Calculated properties

Formula	Symmetry	System	Theory	Zero-phonon energy for electron capture at a centre of charge 0 [eV]	Franck-Condon shift d_FC for capture of an electron by a center of charge 0 [eV]	avg. phonon energy (e⁻ capture at q = 0) [meV]	Configuration-coordinate crossing-point barrier for electron capture by the 0 charge state [eV]	PL peak position for radiative electron capture by the 0 charge state [eV]	Spectral width of the emission at room temperature (e⁻ capture, initial q = 0) [eV]
Ba3Al(BO3)3	No. 148	nitrogen at the oxygen position (NO), Wyckoff position 18f (0.03, 0.89, 0.13)	r2SCAN with HSE06 band edges	3.63	1.48	74	0.78	2.15	0.82